Computed values

crystal, space group, case, functional, remark, result, lab value
GaMnMg2N4, "Pmn2_1, no. 31", "neutral nitrogen vacancy (site 2 of 3), supercell size: 32 atoms, reference: pure elements", PBEsol, -, E_f 1.95 eV, -
SnFe2U2, "P4/mbm, no. 127", -, HSE06, -, calculated VBM–CBM gap 0.00 eV, -
Mg2MnBr6, P-31m, -, SCAN+rVV10, -, largest local spin magnetic moment μ_spin 4.505 Bohr magnetons, -
Co3RhIr2, "P3m1, no. 156", -, MACE-MPA-0 (machine-learned potential), -, ΔHf 0.08 eV per atom, -
1T-niobium(IV) telluride, -, "two-dimensional crystal, 4 ML", r²SCAN+D3(BJ), -, vacuum work function 4.73 eV, -
Al5AgTi4, "P4/mmm, no. 123", "neutral titanium vacancy (site 2 of 2), periodic cell with 40 atoms", HSE06, -, D(E) averaged from about 0.4 eV below to about 0.4 eV above EF 0.434 states/eV per atom, -
(100)-oriented Sn2CdTe3 surface, "I4/mmm, no. 139", 8.8 Å slab, HSE06, -, calculated VBM–CBM gap 0.68 eV, -
(110)-oriented NiPd2Co2 surface, "I4mm, no. 107", 7.4 Å slab, r2SCAN, -, total magnetic moment per atom 1.09 μ_B/atom, -
PtTaS2Se2, "Cm, no. 8", "two-dimensional crystal, 1-layer slab", BEEF-vdW, -, cleaving energy 0.24 J m⁻², -
TaTe4I, "P-1, no. 2", "two-dimensional crystal, 2 ML", r²SCAN+rVV10, -, electron affinity (EA) 4.62 eV, -
ScSbSe2Te, -, two-dimensional crystal, vdW-DF3-opt2, doubtful, electron affinity (EA) 4.09 eV, -
(11-20)-oriented ZrScPSe surface, "R3m, no. 160", 3.7 Å slab, HISS, doubtful: it includes the strain energy of another functional's geometry, surface formation energy 1.21 J m⁻², -
CoFe7B4, "Amm2, no. 38", -, r2SCAN, -, lattice parameter along the a axis 7.181 Å; cell length b 4.218 Å; unit-cell parameter c 7.189 Å, -
1T-TiS2, P-3m1, "Ir substituting for Ti, 1 in 9", r2SCAN, -, calculated width of the largest electronic gap close to EF 0.290 eV; calculated HOMO-LUMO gap 0.000 eV, "undoped TiS2 (1T, P-3m1): band gap = 0.17 eV"
CuFeZr3, "C2/m, no. 12", -, r²SCAN+rVV10, doubtful: it includes the strain energy of another functional's geometry, ΔHf 0.00 eV per atom, -
(001)-oriented TiCuGe surface, "I4/mmm, no. 139", 13.0 Å slab, r2SCAN, -, vacuum work function 3.56 eV, -
Al6Cu3Sr2, "P31m, no. 157", "neutral aluminum antisite on the copper site, supercell size: 33 atoms, reference: pure elements", PBEsol, -, E_f 0.14 eV, -
Nb8Ta, -, "(100) surface slab, thickness ≈ 10 Å", PBEsol, -, lattice parameter along the a axis 3.270 Å; cell length b 9.821 Å; avg. NN distance rNN 2.762 Å; distance between the outermost atomic planes 7.878 Å, -
(010)-oriented Y6P5As surface, "C2/m, no. 12", 6.0 Å slab, HSE06, -, calculated VBM–CBM gap 0.00 eV, -
CuZnMg5Ca, "Imm2, no. 44", -, HSE06, doubtful: the cell and its end members may not have kept one structure, mixing enthalpy with respect to Immm CaMg5Cu2 and Immm CaMg5Zn2 2.679 meV atom⁻¹, -
titanite-type CaGe2O5, C2/c, "V substituting for Ge (6-fold site), 1 in 8", r²SCANh, -, calculated width of the largest electronic gap close to EF 2.645 eV; calculated HOMO-LUMO gap 2.645 eV; M_tot per cell 1 Bohr magnetons; largest local spin magnetic moment μ_spin 0.850 Bohr magnetons, -
(010)-oriented HgAg2GeSe3Te surface, "Cm, no. 8", 8.4 Å slab, HSE06, -, electron affinity (EA) 4.26 eV, -
(010)-oriented MnCoS3 surface, "P2_1/m, no. 11", 9.8 Å slab, WC, doubtful, calculated VBM–CBM gap 0.00 eV, -
Rh4CaP3, "P4/mmm, no. 123", "neutral phosphorus vacancy (8-fold site), periodic cell with 32 atoms", r2SCAN, -, D(E) averaged from about 0.4 eV below to about 0.4 eV above EF 0.332 states/eV per atom, -